DFT results

Task: estimate the r2SCAN result for NaCo3Se3 in P63/m.
Answer: E_form -0.4 eV per atom

Q: What does r2SCAN give for monoclinic Ca2CdO3 in C2/m?
A: The V/N is 13 Å3/atom.

Q: What does PBEsol give for CaY4AgSiBi in Fmmm?
A: The B_0 is 61 GPa.

Q: What does r2SCAN+rVV10 give for Li19Ga8C48 in P3m1?
A: The elongation of the Wulff shape is 1, the degree of flatness of the equilibrium particle shape is 8.98, the Wulff area fraction of the main facet family is 83 %, the Wulff-averaged surface energy is 0.57 J/m^2 and the sphericity of the equilibrium crystal shape is 0.46.

Task: estimate the r2SCAN+U result for inverse trirutile Cr2O6W in P42/mnm.
Answer: crystal density 6.81 g/cc and decomposition energy (negative if stable) -19 meV atom⁻¹
In experiments on Cr2O6W (P42/mnm), the density is 6680 kg/m³.

Q: What does r2SCAN+rVV10 give for orthorhombic CsO6Ti3 in Immm (remark: the magnetic order is undecided)?
A: The magnetization M is 0.1 μB per atom.

Q: What does r2SCAN give for orthorhombic B2FeLu in Pnma?
A: The magnetization M is 0.0 μB per atom.

Task: estimate the r2SCAN+rVV10 result for the (11-22) surface of hexagonal B2Ir3La in P6/mmm.
Answer: surface energy σ 2.0 J/m^2

Q: What does r2SCAN give for the (110) surface of orthorhombic FeIr2W in Cmcm?
A: The work function φ is 4.9 eV.

Task: estimate the r2SCAN result for orthorhombic Ca3S4Yb in Pmmm.
Answer: E_form -2.5 eV per atom

Q: What does r2SCAN+rVV10 give for the (010) surface of orthorhombic zinc silicon nitride?
A: The surface energy σ is 2.5 J/m^2.

Q: What does HSE06, as a correction to r2SCAN+rVV10 give for the (0001) surface of rhombohedral F6Li2V in R-3?
A: The ionisation potential at the HSE06 level is 9.42 eV and the electron affinity χ of the lowest-energy surface calculated with HSE06 is 6.74 eV.

Task: estimate the PBEsol result for CsPt5SnTe2 in Cmmm.
Answer: B_0 48 GPa

Task: estimate the PBEsol result for the (112) surface of Zr4NiGe in I422 (no spin).
Answer: surface energy σ 1.9 J/m^2

Q: What does r2SCAN give for the (010) surface of orthorhombic CuHfRbS2Se in Cmcm?
A: The surface energy σ is 0.3 J/m^2.

Q: What does HSEsol give for triclinic Cd7Mg16Sb2Te23 in P1?
A: The computed E_g^SOC is 1.41 eV, the crystal density is 4.47 g/cc and the decomposition energy (negative if stable) is 59 meV atom⁻¹.